crystal; space group; system; theory; remark; result
LaYRhCu; F-43m, no. 216; (110) facet, 12.3 Å thick film; r²SCAN; -; "mean distance to the nearest neighbour 2.854 Å; distance between the film's outermost nuclei 10.46 Å; shortest distance between two atoms 2.646 Å"
U2Pd2In; P4/mbm, no. 127; (100) facet, 11.2 Å thick film; GGA-PBEsol; -; "mean distance to the nearest neighbour 2.815 Å; distance between the film's outermost nuclei 9.503 Å; shortest distance between two atoms 2.801 Å"
Pt; -; (110) facet, 9.7 Å thick film; r²SCAN; -; "mean distance to the nearest neighbour 2.678 Å; distance between the film's outermost nuclei 8.037 Å; shortest distance between two atoms 2.663 Å"
BaSc2S3; P-3m1, no. 164; (11-20) facet, 7.6 Å thick film; r²SCAN; -; "mean distance to the nearest neighbour 2.621 Å; distance between the film's outermost nuclei 6.421 Å; shortest distance between two atoms 2.471 Å"
Ta4Al2CN; P-3m1, no. 164; (11-20) facet, 7.5 Å thick film; r²SCAN; -; "mean distance to the nearest neighbour 2.275 Å; distance between the film's outermost nuclei 6.170 Å; shortest distance between two atoms 2.016 Å"
BaMgAu2Zn2; P-3m1, no. 164; (10-10) facet, 7.8 Å thick film; r²SCAN; -; "mean distance to the nearest neighbour 2.717 Å; distance between the film's outermost nuclei 6.296 Å; shortest distance between two atoms 2.538 Å"
Mn3P; -; (001) film, about 9 Å thick, with Fe for the outermost Mn; GGA-PBEsol; doubtful; "mean distance to the nearest neighbour 2.270 Å; height between the outermost atoms 7.041 Å; distance from a replaced site to the nearest atom of the rest of the film 2.288 Å"
PuSi; Pnma, no. 62; (001) facet, 5.6 Å thick film; GGA-PBEsol; -; "mean distance to the nearest neighbour 2.643 Å; distance between the film's outermost nuclei 3.927 Å; shortest distance between two atoms 2.393 Å"